1. GeTaVS<sub>6</sub>, freestanding sheet, +6% uniaxial strain in its plane, at right angles to a shortest lattice vector, other dimensions held: LDA energy relative to the unstrained structure 26.09 meV per atom, σ<sub>2D</sub> (uniaxial, tensile positive) 3.973 N/m